ZrSi2 [Cmcm], platinum diffusion by exchange with a vacancy, substitutional on the Si site, bound to V_Si, lattice parameters c < a < b by r²SCAN (remark: not checked against measurements) => impurity–vacancy binding energy (positive if attractive) -0.27 eV
Mo2C [Pbcn], silicon diffusion by exchange with a vacancy, Mo-site substitution plus Mo vacancy, a < c < b cell convention by PBEsol on r2SCAN geometries (remark: not checked against measurements) => impurity–vacancy binding energy (positive if attractive) 0.58 eV
MoN [Pnma], iron diffusion by exchange with a vacancy, Mo-site substitution plus Mo vacancy, b < c < a cell convention by optB86b-vdW on r2SCAN geometries (remark: not checked against measurements; the perfect host can distort, which makes this less sure) => impurity–vacancy binding energy (positive if attractive) -0.05 eV
ScAl [Pm-3m], Mo migration by the vacancy mechanism, on Al's site, paired with a vacancy of Al by RPBE on r2SCAN geometries (remark: not checked against measurements) => impurity–vacancy binding energy (positive if attractive) -0.13 eV
TaB2 [P6/mmm], tungsten diffusion by exchange with a vacancy, occupying the Ta lattice site, associated with a missing Ta atom by r²SCAN (remark: not checked against measurements; the ideal crystal is unstable in this method) => impurity–vacancy binding energy (positive if attractive) 0.12 eV
NbSi2 [P6222], chromium diffusion by exchange with a vacancy, occupying the Nb lattice site, associated with a missing Nb atom by PBEsol on r2SCAN geometries (remark: not checked against measurements) => impurity–vacancy binding energy (positive if attractive) 0.28 eV
WC [P-6m2], osmium diffusion by exchange with a vacancy, occupying the W lattice site, associated with a missing W atom by r²SCAN (remark: not checked against measurements) => impurity–vacancy binding energy (positive if attractive) 0.37 eV
Ru2Al3 [I4/mmm], silver diffusion by exchange with a vacancy, occupying the Ru lattice site, associated with a missing Ru atom by RPBE on r2SCAN geometries (remark: not checked against measurements) => impurity–vacancy binding energy (positive if attractive) 0.24 eV